DFT results

1. ordered Ga$_{0.25}$Al$_{0.75}$P (No. 215), Ge$_{Ga}$ center, ordered phase of the alloy: HSE06 distance from the Ge atom to its nearest neighbour, P (charge 0) 2.40 Å, displacement of the Ge atom from the lattice site (charge 0) 0.00 Å